{"formula": "monoclinic Ga2O3", "case": "Gd(Ga), Ga_oct site, q = 0", "xc": "DFT (r2SCAN)", "distance from Gd to O (the 3 nearest O) [Å]": 2.17, "stretching force constant between Gd and O (the 3 nearest O) [eV/Å²]": 9.3, "distance from Gd to O (the 4th nearest O) [Å]": 2.29, "stretching force constant between Gd and O (the 4th nearest O) [eV/Å²]": 4.8, "distance from Gd to O (the 5th to 6th nearest O) [Å]": 2.34, "stretching force constant between Gd and O (the 5th to 6th nearest O) [eV/Å²]": 3.4}